[transition-state theory on rev-vdW-DF2//r2SCAN+rVV10] bare Ru(0001), CF3COOH adsorbed, 1.01 nm² cell, gas at 10 Pa (remark: this method missed its lab check on desorption): lg θeq for molecular adsorption at 250 °C, with no reactions considered = -4.0
[transition-state theory on HSE06-D3(BJ)//r2SCAN+rVV10] amorphous Al₂O₃ with 7.2 OH/nm², Mo(CO)6 adsorbed on a full inhibitor layer of benzenethiol (bound by PhSH + OH* → C6H5S* + H2O; 2.7 per nm²), less one molecule per cell,, in-plane cell area 1.11 nm², pressure of the gas 10 Pa (remark: not checked against measurements; a better pose may have been missed; one patch of a glass that a learned potential made; the slab has a lower form; with estimated vibrations): lg θeq for molecular adsorption at 250 °C, with no reactions considered = -6.9